DFT results

1. interfacial In dangling bond backed by two P and one O, with F added, in Al2O3 on In-terminated InP(001), 0.4 Å into the InP from interface 1, the upper cation-terminated (001) face of InP against Al2O3: DFT (r2SCAN) (remark: one site in one model; includes a wider rearrangement of the stack; the site was built around H, so may be tight; a lower structure may be missing; the passivant also bonds to other atoms; not checked against measurements) E_bind(F) referenced to F interstitial 9.1 Å deep in InP, EF at valence-band maximum of InP, positive for binding 1.37 eV, binding energy of F (positive for bound) referenced to the F interstitial 9.1 Å deep in InP, EF at midgap of InP 1.37 eV